Calculated properties

HZO (C2/m, #12) by rVV10 -> calculated energy band gap 4.09 eV